[r2SCAN] Nb3V8Zr (P3m1, trigonal): E_form = -0.03 eV atom⁻¹
[r2SCAN] L12 Co3W: E_form = 0.15 eV atom⁻¹
[r2SCAN] FeLa2MnSi4 (Amm2, orthorhombic): E_form = -0.61 eV atom⁻¹
[r²SCAN+rVV10] Rb3S8UY3 (R-3m, rhombohedral): E_form = -2.10 eV atom⁻¹
[r2SCAN] Ag2LaRh (I4/mmm, tetragonal): E_form = -0.38 eV atom⁻¹
[r2SCAN] C2Hf4SbSn (P-6m2, hexagonal): E_form = -0.83 eV atom⁻¹
[r2SCAN] TiMo2GaC2 (P63/mmc): E_form = -0.49 eV atom⁻¹
[r²SCAN+rVV10] KCuThSeS2 (Cmcm): E_form = -1.63 eV atom⁻¹